{"formula": "interstitial H in amorphous In-Ga-Zn-O with an In:Ga:Zn atomic ratio of 2:1:3", "case": "mean value over the sites", "xc": "HISS + transition-state theory with r²SCAN prefactors", "remark": "a learned potential made the glass; not checked against measurements; leaves out hops that are too fast for the theory, which lowers the mean", "log10 of the proton hop rate (s⁻¹) to another O, lowest-barrier hop, charge state +1, 250 °C": 7.6, "log10 of the proton hop rate (s⁻¹) to another O, lowest-barrier hop, charge state +1, 400 °C": 8.8}